Relaxed structures from a DFT study of RhCl(CO)2 adsorbed on Rh(211) precovered with 5.6 Cl per nm²

They can include metastable forms and reference structures, such as a clean host or a free molecule. Learned potentials proposed many of the starting structures, and made any amorphous part.

A slab (C2Cl7O2Rh73), relaxed in rev-vdW-DF2 with the first 36 atoms held:
84
Lattice="10.4379 0 0 -2.0876 10.227 0 0 0 25" pbc="T T F"
Rh 9.394 0.852 6
Rh 7.307 2.557 6
Rh 5.219 4.261 6
Rh 3.131 5.966 6
Rh 1.044 7.67 6
Rh -1.044 9.375 6
Rh 3.479 0 6.778
Rh 1.392 1.704 6.778
Rh -0.696 3.409 6.778
Rh 7.654 5.114 6.778
Rh 5.567 6.818 6.778
Rh 3.479 8.523 6.778
Rh 5.915 0.852 7.556
Rh 3.827 2.557 7.556
Rh 1.74 4.261 7.556
Rh -0.348 5.966 7.556
Rh 8.002 7.67 7.556
Rh 5.915 9.375 7.556
Rh 0 0 8.334
Rh 8.35 1.704 8.334
Rh 6.263 3.409 8.334
Rh 4.175 5.114 8.334
Rh 2.088 6.818 8.334
Rh 0 8.523 8.334
Rh 2.436 0.852 9.112
Rh 0.348 2.557 9.112
Rh 8.698 4.261 9.112
Rh 6.611 5.966 9.112
Rh 4.523 7.67 9.112
Rh 2.436 9.375 9.112
Rh 6.959 0 9.89
Rh 4.871 1.704 9.89
Rh 2.783 3.409 9.89
Rh 0.696 5.114 9.89
Rh -1.392 6.818 9.89
Rh 6.959 8.523 9.89
Rh 9.385 0.848 10.622
Rh 3.122 5.951 10.647
Rh 1.035 7.667 10.631
Rh -1.056 9.363 10.634
Rh 7.285 2.556 10.651
Rh 5.216 4.233 10.659
Rh 1.386 1.696 11.396
Rh 9.723 3.388 11.437
Rh 5.556 6.796 11.402
Rh 1.37 10.213 11.433
Rh 7.634 5.106 11.455
Rh 3.474 8.501 11.453
Rh 5.927 0.845 12.192
Rh 3.831 2.563 12.2
Rh 1.737 4.266 12.196
Rh -0.343 5.98 12.181
Rh 7.994 7.688 12.23
Rh 5.931 9.36 12.2
Rh 10.424 0.008 12.952
Rh 8.344 1.699 12.965
Rh 4.147 5.111 13.02
Rh 2.071 6.823 12.98
Rh -0.007 8.516 12.97
Rh 6.254 3.433 13.074
Rh 2.411 0.824 13.674
Rh 0.296 2.528 13.689
Rh 8.723 4.278 13.732
Rh 6.596 5.974 13.726
Rh 4.498 7.669 13.727
Rh 2.42 9.343 13.733
Rh 6.956 0.033 14.42
Rh 4.85 1.611 14.513
Rh 0.717 5.141 14.452
Rh -1.333 6.807 14.477
Rh 2.793 3.372 14.569
Rh 7.087 8.704 14.585
Cl 6.331 3.212 15.442
Rh 3.082 5.969 15.362
Cl 1.347 1.706 15.704
Cl 5.474 6.644 15.813
Cl 2.278 10.037 16.021
Cl 9.4 4.827 16.07
Cl -1.468 8.459 16.089
C 3.305 4.209 16.308
Cl 6.179 10.159 16.308
C 2.149 6.787 16.759
O 3.573 3.837 17.387
O 1.541 7.227 17.632

A slab (C2Cl7O2Rh73), relaxed in rev-vdW-DF2 with the first 36 atoms held:
84
Lattice="10.4379 0 0 -2.0876 10.227 0 0 0 25" pbc="T T F"
Rh 9.394 0.852 6
Rh 7.307 2.557 6
Rh 5.219 4.261 6
Rh 3.131 5.966 6
Rh 1.044 7.67 6
Rh -1.044 9.375 6
Rh 3.479 0 6.778
Rh 1.392 1.704 6.778
Rh -0.696 3.409 6.778
Rh 7.654 5.114 6.778
Rh 5.567 6.818 6.778
Rh 3.479 8.523 6.778
Rh 5.915 0.852 7.556
Rh 3.827 2.557 7.556
Rh 1.74 4.261 7.556
Rh -0.348 5.966 7.556
Rh 8.002 7.67 7.556
Rh 5.915 9.375 7.556
Rh 0 0 8.334
Rh 8.35 1.704 8.334
Rh 6.263 3.409 8.334
Rh 4.175 5.114 8.334
Rh 2.088 6.818 8.334
Rh 0 8.523 8.334
Rh 2.436 0.852 9.112
Rh 0.348 2.557 9.112
Rh 8.698 4.261 9.112
Rh 6.611 5.966 9.112
Rh 4.523 7.67 9.112
Rh 2.436 9.375 9.112
Rh 6.959 0 9.89
Rh 4.871 1.704 9.89
Rh 2.783 3.409 9.89
Rh 0.696 5.114 9.89
Rh -1.392 6.818 9.89
Rh 6.959 8.523 9.89
Rh 9.384 0.843 10.625
Rh 7.296 2.548 10.637
Rh 5.21 4.243 10.64
Rh -1.046 9.366 10.627
Rh 3.114 5.951 10.678
Rh 1.045 7.65 10.656
Rh 1.389 1.691 11.402
Rh 9.724 3.382 11.436
Rh 7.642 5.112 11.433
Rh 5.556 6.806 11.395
Rh 1.372 10.217 11.434
Rh 3.469 8.504 11.468
Rh 5.932 0.856 12.194
Rh 3.833 2.55 12.206
Rh 1.735 4.266 12.204
Rh -0.356 5.98 12.181
Rh 7.991 7.689 12.217
Rh 5.936 9.366 12.193
Rh 8.34 10.22 12.948
Rh 8.347 1.703 12.971
Rh 6.259 3.399 12.978
Rh 4.159 5.091 12.98
Rh -0.008 8.518 12.971
Rh 2.109 6.838 13.079
Rh 2.397 0.801 13.693
Rh 0.32 2.531 13.679
Rh 8.67 4.232 13.718
Rh 6.611 5.929 13.701
Rh 4.554 7.673 13.731
Rh 2.453 9.422 13.73
Rh 6.998 0.045 14.421
Rh 0.616 5.056 14.504
Rh -1.374 6.777 14.454
Rh 4.989 1.708 14.604
Rh 2.727 3.41 14.591
Rh 7.087 8.683 14.581
Rh 5.164 4.332 15.348
Cl 1.937 6.77 15.451
Cl 1.28 1.773 15.723
Cl 5.411 6.651 15.846
C 5.976 2.633 16.021
Cl 9.194 4.685 16.035
Cl 2.144 10.092 16.001
Cl -1.449 8.442 16.062
C 3.439 4.078 16.34
Cl 6.135 10.025 16.345
O 6.656 2.518 16.973
O 3.056 4.217 17.438

A slab (C2Cl7O2Rh73), relaxed in rev-vdW-DF2 with the first 36 atoms held:
84
Lattice="10.4379 0 0 -2.0876 10.227 0 0 0 25" pbc="T T F"
Rh 9.394 0.852 6
Rh 7.307 2.557 6
Rh 5.219 4.261 6
Rh 3.131 5.966 6
Rh 1.044 7.67 6
Rh -1.044 9.375 6
Rh 3.479 0 6.778
Rh 1.392 1.704 6.778
Rh -0.696 3.409 6.778
Rh 7.654 5.114 6.778
Rh 5.567 6.818 6.778
Rh 3.479 8.523 6.778
Rh 5.915 0.852 7.556
Rh 3.827 2.557 7.556
Rh 1.74 4.261 7.556
Rh -0.348 5.966 7.556
Rh 8.002 7.67 7.556
Rh 5.915 9.375 7.556
Rh 0 0 8.334
Rh 8.35 1.704 8.334
Rh 6.263 3.409 8.334
Rh 4.175 5.114 8.334
Rh 2.088 6.818 8.334
Rh 0 8.523 8.334
Rh 2.436 0.852 9.112
Rh 0.348 2.557 9.112
Rh 8.698 4.261 9.112
Rh 6.611 5.966 9.112
Rh 4.523 7.67 9.112
Rh 2.436 9.375 9.112
Rh 6.959 0 9.89
Rh 4.871 1.704 9.89
Rh 2.783 3.409 9.89
Rh 0.696 5.114 9.89
Rh -1.392 6.818 9.89
Rh 6.959 8.523 9.89
Rh 9.387 0.848 10.62
Rh 7.288 2.554 10.646
Rh 3.12 5.95 10.642
Rh 5.214 4.23 10.657
Rh 1.019 7.671 10.656
Rh -1.056 9.35 10.652
Rh 1.383 1.692 11.395
Rh 9.729 3.387 11.435
Rh 7.632 5.1 11.441
Rh 5.554 6.796 11.391
Rh 3.468 8.501 11.434
Rh 1.369 10.212 11.441
Rh 5.938 0.852 12.19
Rh 3.835 2.562 12.201
Rh 1.731 4.265 12.198
Rh -0.336 5.964 12.188
Rh 7.999 7.673 12.21
Rh 5.912 9.373 12.185
Rh 8.352 1.687 12.966
Rh 6.259 3.442 13.037
Rh 4.136 5.11 13.009
Rh 2.08 6.824 12.983
Rh 8.324 10.225 12.956
Rh 0.021 8.547 13.052
Rh 2.435 0.864 13.693
Rh 0.291 2.537 13.7
Rh 8.72 4.263 13.725
Rh 6.601 5.982 13.707
Rh 4.489 7.661 13.701
Rh 2.463 9.376 13.728
Rh 6.983 0.012 14.484
Rh 4.851 1.665 14.501
Rh 0.718 5.125 14.461
Rh 8.987 6.76 14.515
Rh 7.035 8.565 14.464
Rh 2.812 3.39 14.569
Cl 6.463 3.229 15.403
Rh 3.12 5.975 15.363
Cl -0.222 8.572 15.433
Cl 1.371 1.77 15.734
Cl 5.54 6.672 15.819
Cl 2.939 10.09 16.092
Cl 6.61 10.165 16.137
Cl -0.941 5.095 16.198
C 3.404 4.214 16.287
C 2.286 6.777 16.831
O 3.728 3.838 17.35
O 1.782 7.209 17.771

A slab (C2Cl7O2Rh73), relaxed in rev-vdW-DF2 with the first 36 atoms held:
84
Lattice="10.4379 0 0 -2.0876 10.227 0 0 0 25" pbc="T T F"
Rh 9.394 0.852 6
Rh 7.307 2.557 6
Rh 5.219 4.261 6
Rh 3.131 5.966 6
Rh 1.044 7.67 6
Rh -1.044 9.375 6
Rh 3.479 0 6.778
Rh 1.392 1.704 6.778
Rh -0.696 3.409 6.778
Rh 7.654 5.114 6.778
Rh 5.567 6.818 6.778
Rh 3.479 8.523 6.778
Rh 5.915 0.852 7.556
Rh 3.827 2.557 7.556
Rh 1.74 4.261 7.556
Rh -0.348 5.966 7.556
Rh 8.002 7.67 7.556
Rh 5.915 9.375 7.556
Rh 0 0 8.334
Rh 8.35 1.704 8.334
Rh 6.263 3.409 8.334
Rh 4.175 5.114 8.334
Rh 2.088 6.818 8.334
Rh 0 8.523 8.334
Rh 2.436 0.852 9.112
Rh 0.348 2.557 9.112
Rh 8.698 4.261 9.112
Rh 6.611 5.966 9.112
Rh 4.523 7.67 9.112
Rh 2.436 9.375 9.112
Rh 6.959 0 9.89
Rh 4.871 1.704 9.89
Rh 2.783 3.409 9.89
Rh 0.696 5.114 9.89
Rh -1.392 6.818 9.89
Rh 6.959 8.523 9.89
Rh 9.382 0.845 10.628
Rh 7.29 2.551 10.645
Rh 3.131 5.953 10.638
Rh 1.03 7.665 10.64
Rh 5.207 4.245 10.663
Rh -1.053 9.353 10.654
Rh 1.377 1.693 11.402
Rh 9.738 3.382 11.436
Rh 7.639 5.099 11.388
Rh 5.562 6.813 11.429
Rh 3.472 8.503 11.425
Rh 1.369 10.222 11.415
Rh 5.924 0.824 12.196
Rh 3.835 2.561 12.207
Rh 1.733 4.266 12.2
Rh -0.355 5.952 12.214
Rh 7.984 7.677 12.194
Rh 5.902 9.36 12.273
Rh 2.091 6.821 12.942
Rh 10.427 0.013 12.961
Rh 8.351 1.693 12.959
Rh 6.255 3.414 13.018
Rh 4.17 5.123 13.013
Rh -0.006 8.53 13.013
Rh 2.417 0.855 13.692
Rh 0.306 2.557 13.712
Rh 8.713 4.243 13.712
Rh 6.617 5.987 13.715
Rh 2.453 9.374 13.72
Rh 4.52 7.643 13.897
Rh 4.844 1.675 14.433
Rh -1.381 6.779 14.446
Rh 6.924 0.05 14.535
Rh 0.652 5.13 14.484
Rh 7.034 8.518 14.535
Rh 2.852 3.387 14.559
Cl 6.956 4.037 15.31
Rh 3.061 5.951 15.283
Cl 0.665 8.854 15.299
Cl 8.886 0.261 15.845
Cl 1.393 1.893 15.782
C 4.27 7.348 15.962
C 3.781 4.277 16.097
Cl 5.577 0.731 16.427
Cl 7.945 7.344 16.424
Cl 1.08 5.813 16.689
O 4.677 7.828 16.947
O 4.365 3.991 17.072

A slab (Cl6Rh72), relaxed in rev-vdW-DF2 with the first 36 atoms held:
78
Lattice="10.4379 0 0 -2.0876 10.227 0 0 0 25" pbc="T T F"
Rh 9.394 0.852 6
Rh 7.307 2.557 6
Rh 5.219 4.261 6
Rh 3.131 5.966 6
Rh 1.044 7.67 6
Rh -1.044 9.375 6
Rh 3.479 0 6.778
Rh 1.392 1.704 6.778
Rh -0.696 3.409 6.778
Rh 7.654 5.114 6.778
Rh 5.567 6.818 6.778
Rh 3.479 8.523 6.778
Rh 5.915 0.852 7.556
Rh 3.827 2.557 7.556
Rh 1.74 4.261 7.556
Rh -0.348 5.966 7.556
Rh 8.002 7.67 7.556
Rh 5.915 9.375 7.556
Rh 0 0 8.334
Rh 8.35 1.704 8.334
Rh 6.263 3.409 8.334
Rh 4.175 5.114 8.334
Rh 2.088 6.818 8.334
Rh 0 8.523 8.334
Rh 2.436 0.852 9.112
Rh 0.348 2.557 9.112
Rh 8.698 4.261 9.112
Rh 6.611 5.966 9.112
Rh 4.523 7.67 9.112
Rh 2.436 9.375 9.112
Rh 6.959 0 9.89
Rh 4.871 1.704 9.89
Rh 2.783 3.409 9.89
Rh 0.696 5.114 9.89
Rh -1.392 6.818 9.89
Rh 6.959 8.523 9.89
Rh 9.384 0.838 10.634
Rh 3.126 5.958 10.642
Rh 1.028 7.659 10.648
Rh -1.061 9.35 10.643
Rh 7.287 2.549 10.664
Rh 5.208 4.243 10.661
Rh 1.385 1.683 11.404
Rh 9.731 3.38 11.426
Rh 7.642 5.102 11.397
Rh 5.564 6.809 11.388
Rh 3.451 8.506 11.431
Rh 1.367 10.216 11.426
Rh 5.928 0.838 12.201
Rh 3.832 2.563 12.196
Rh 1.734 4.271 12.187
Rh -0.353 5.97 12.185
Rh 5.922 9.367 12.184
Rh 8.005 7.673 12.257
Rh 10.427 0.009 12.964
Rh 8.355 1.693 12.996
Rh 4.165 5.129 13.018
Rh 2.091 6.803 13.004
Rh 0.016 8.521 12.982
Rh 6.276 3.427 13.054
Rh 2.428 0.852 13.684
Rh 0.309 2.556 13.706
Rh 8.701 4.267 13.689
Rh 6.582 5.964 13.707
Rh 4.534 7.64 13.682
Rh 2.441 9.342 13.729
Rh 2.792 3.466 14.424
Rh 0.712 5.109 14.434
Rh 4.885 10.223 14.43
Rh 4.876 1.645 14.518
Rh 9.031 6.753 14.517
Rh 6.92 8.504 14.527
Cl 6.197 3.47 15.43
Cl -1.425 8.84 15.663
Cl 1.39 2.038 15.802
Cl 2.081 10.08 15.965
Cl -0.441 5.574 16.394
Cl 5.678 9.298 16.419
